We ran transition-state theory on rev-vdW-DF2//r2SCAN+rVV10 (no better than guessing on published processes) on the initial uptake of Mo(C6H6)2 with no inhibitor on bare Mo(110) versus amorphous SiO2 with 4.1 OH per nm² (precursor at 10 Pa) (remark: this method missed its lab check on sticking probabilities; first steps on ideal surfaces, not a film's selectivity; one patch of a glass that a learned potential made; the limits are for a further step that takes 1 s or no time; the slab has a lower form; this approach missed its lab check on selectivity; uptake on Mo(110) may be too high; uptake on SiO2 may be too low) and found that its lower limit of the common logarithm of the Mo(110)-to-SiO2 uptake-rate ratio at 150 °C is 4.5, its lower limit of the common logarithm of the Mo(110)-to-SiO2 uptake-rate ratio at 250 °C is 4.5, its lower limit of the common logarithm of the Mo(110)-to-SiO2 uptake-rate ratio at 350 °C is 4.4, its upper bound for the uptake rate on Mo(110) relative to that on SiO2, as log10, at 150 °C is 7.9, its upper bound for the uptake rate on Mo(110) relative to that on SiO2, as log10, at 250 °C is 9.8 and its upper bound for the uptake rate on Mo(110) relative to that on SiO2, as log10, at 350 °C is 11.1.